Calculated properties

| Formula | Case | Theory | Remark | Result |
|---|---|---|---|---|
| reaction Ni(Cp)* → Ni* + (Cp)* on Al-terminated Ni2Al3(10-11) | - | harmonic transition-state theory on RPBE//rev-vdW-DF2 | a much lower path may exist | log10 of the forward rate constant in s⁻¹ (200 °C) -5.6; log10 of the forward rate constant in s⁻¹ (300 °C) -2.6; log10 of the forward rate constant in s⁻¹ (400 °C) -0.4; log10 of the backward rate constant in s⁻¹ (300 °C, per site at unit coverages) 5.7 |
| Si2Cl6* → SiCl2SiCl3* + Cl* step on PtSi(011) with Si termination, axes b < a < c, and 17.7 Pt per nm² preadsorbed | surface cell area 1.58 nm² | harmonic transition-state theory on RPBE//rev-vdW-DF2 | may be too fast, as any rise to the separated fragments isn't counted; the reactant is unbound in this method, so this means little | log10 of the forward rate constant in s⁻¹ (200 °C) 8.3; log10 of the forward rate constant in s⁻¹ (300 °C) 8.9; log10 of the forward rate constant in s⁻¹ (400 °C) 9.4 |
| CH2C* → CHC* + H* step on the (001) face of Al/Cu-terminated η2-CuAl, indexed with b < c < a | - | harmonic transition-state theory on r2SCAN+rVV10//rev-vdW-DF2 | the same calculation in rev-vdW-DF2 missed its lab check on barriers | log10 of the forward rate constant in s⁻¹ (200 °C) 3.3; log10 of the forward rate constant in s⁻¹ (300 °C) 5.0; log10 of the forward rate constant in s⁻¹ (400 °C) 6.2; log10 of the backward rate constant in s⁻¹ (300 °C, per site at unit coverages) 7.4 |
| the reaction Ru(cymene)(tmm)* → Ru(CH2C(CH)CH2)(cymene)* + H* on Ru(0001) precovered with 7.5 NH per nm² | 1.59 nm² cell, cymene: p-cymene, tmm: trimethylenemethane | harmonic transition-state theory on rev-vdW-DF2 | this method missed its lab check on clean surfaces' barriers; the layer has a lower arrangement that the search missed; may be too fast, as any rise to the separated fragments isn't counted | log10 of the forward rate constant in s⁻¹ (200 °C) 5.1; log10 of the forward rate constant in s⁻¹ (300 °C) 6.4; log10 of the forward rate constant in s⁻¹ (400 °C) 7.3 |
| reaction CH2C(CH2)NC* → CH2CCH2* + CN* on Ni-terminated δ-Ni2Si(100) (axes b < a < c) precovered with 8.6 SiCl per nm² | surface cell area 1.05 nm² | harmonic transition-state theory on r2SCAN+rVV10//rev-vdW-DF2 | the same calculation in rev-vdW-DF2 missed its lab check on clean surfaces' barriers; the layer has a lower arrangement that the search missed; the layer rearranges into a higher form than its reference, and a lower one may exist | log10 of the forward rate constant in s⁻¹ (200 °C) -5.9; log10 of the forward rate constant in s⁻¹ (300 °C) -2.9; log10 of the forward rate constant in s⁻¹ (400 °C) -0.8 |
| reaction SiCl4* → SiCl3* + Cl* on Si-terminated CoSi2(111) precovered with 2.7 Me-amd per nm² | 1.49 nm² cell, Me-amd: N,N'-dimethylacetamidinate | harmonic transition-state theory on optB88-vdW//rev-vdW-DF2 | the same calculation in rev-vdW-DF2 missed its lab check on clean surfaces' barriers; the layer has a lower arrangement that the search missed; the barrier may be too low, as DFT didn't follow the whole path; may be too fast, as any rise to the separated fragments isn't counted | log10 of the forward rate constant in s⁻¹ (200 °C) 5.8; log10 of the forward rate constant in s⁻¹ (300 °C) 7.2; log10 of the forward rate constant in s⁻¹ (400 °C) 8.2; log10 of the reaction probability per collision from the gas (300 °C, if the layer doesn't block it) -0.1 |
| the reaction Rh(acac)(CO)2* → Rh(CH3C(O)CHC(CH2)O)(CO)2* + H* on Rh(211) precovered with 11.2 H per nm² | 1.78 nm² cell, acac: acetylacetonate | harmonic transition-state theory on optB88-vdW//rev-vdW-DF2 | the same calculation in rev-vdW-DF2 missed its lab check on clean surfaces' barriers; the barrier may be too high, as the path starts above the reactants' lowest state; may be too fast, as any rise to the separated fragments isn't counted | log10 of the forward rate constant in s⁻¹ (200 °C) 3.7; log10 of the forward rate constant in s⁻¹ (300 °C) 5.1; log10 of the forward rate constant in s⁻¹ (400 °C) 6.2; log10 of the reaction probability per collision from the gas (300 °C, if the layer doesn't block it) 0.0 |
| RuAl(110), Al/Ru-terminated: cyclo[CH2CH2CH2CHCH]* → cyclo[CH2CH2CHCHCH]* + H* | - | harmonic transition-state theory on RPBE//rev-vdW-DF2 | - | log10 of the forward rate constant in s⁻¹ (200 °C) 9.4; log10 of the forward rate constant in s⁻¹ (300 °C) 10.0; log10 of the forward rate constant in s⁻¹ (400 °C) 10.5; log10 of the backward rate constant in s⁻¹ (300 °C, per site at unit coverages) 8.0; log10 of the reaction probability per collision from the gas (300 °C) -5.2 |
| H abstraction from HCOOH* forming COOH* and H* on Mo(321) functionalized with 1.8 acac per nm² | 1.67 nm² cell, acac: acetylacetonate | harmonic transition-state theory on RPBE//rev-vdW-DF2 | the layer has a lower arrangement that the search missed | log10 of the forward rate constant in s⁻¹ (200 °C) 9.6; log10 of the forward rate constant in s⁻¹ (300 °C) 10.2; log10 of the forward rate constant in s⁻¹ (400 °C) 10.6; log10 of the backward rate constant in s⁻¹ (300 °C, per site at unit coverages) 7.2 |
| the reaction AlH(CH3)2* → AlH(CH3)* + CH3* on Al/Ir-terminated IrAl(110) precovered with 7.8 Cl per nm² | 1.02 nm² cell | harmonic transition-state theory on optB88-vdW//rev-vdW-DF2 | the same calculation in rev-vdW-DF2 missed its lab check on clean surfaces' barriers; an adsorbed state may be short-lived; it may split as it lands; the saddle has no imaginary mode on a rigid slab; the surface itself rearranges; the layer rearranges into a higher form than its reference, and a lower one may exist; the barrier may be too low, as DFT didn't follow the whole path | log10 of the forward rate constant in s⁻¹ (200 °C) 3.6; log10 of the forward rate constant in s⁻¹ (300 °C) 5.1; log10 of the forward rate constant in s⁻¹ (400 °C) 6.1 |
| CH3Cl* → CH3* + Cl* on the Al-terminated D0₂₃ ZrAl3(110) surface | - | harmonic transition-state theory on RPBE//rev-vdW-DF2 | - | log10 of the forward rate constant in s⁻¹ (200 °C) 10.0; log10 of the forward rate constant in s⁻¹ (300 °C) 10.6; log10 of the forward rate constant in s⁻¹ (400 °C) 11.0; log10 of the backward rate constant in s⁻¹ (300 °C, per site at unit coverages) -6.3; log10 of the reaction probability per collision from the gas (300 °C) -4.3 |
| reaction MoH2Cp2* + H* → MoH2(Cp)* + CpH* on Si-terminated tetragonal MoSi2(112) precovered with 7.3 H per nm² | surface cell area 1.65 nm² | harmonic transition-state theory on rev-vdW-DF2 | this method missed its lab check on clean surfaces' barriers; the surface itself rearranges; the path may rise further; only an estimate, as no saddle converged; may be too fast, as any rise to the separated fragments isn't counted | log10 of the forward rate constant in s⁻¹ (200 °C, per site at unit coverages) -4.9; log10 of the forward rate constant in s⁻¹ (300 °C, per site at unit coverages) -1.8; log10 of the forward rate constant in s⁻¹ (400 °C, per site at unit coverages) 0.3 |